[r2SCAN] Rb₂(N₃)Cl (I4/mmm, tetragonal): ρ = 2.90 g/cm3, signed distance to the hull of all other phases (positive above) = 32 meV atom⁻¹, energy of cohesion = 3.69 eV atom⁻¹
[r2SCAN] NaICl₄ (sodium tetrachloroiodate) (I4/mcm, tetragonal): ρ = 2.89 g/cm3, signed distance to the hull of all other phases (positive above) = -2 meV atom⁻¹, energy of cohesion = 2.15 eV atom⁻¹
[r2SCAN+rVV10] Hg₂SnF₃ (R-3m, rhombohedral): ρ = 9.13 g/cm3, signed distance to the hull of all other phases (positive above) = 203 meV atom⁻¹, energy of cohesion = 2.83 eV atom⁻¹, density of states at the Fermi level = 0.10 per eV per atom
[r2SCAN+rVV10] Na₃LuF₆ (Cm, monoclinic): ρ = 4.68 g/cm3, signed distance to the hull of all other phases (positive above) = 73 meV atom⁻¹, energy of cohesion = 4.85 eV atom⁻¹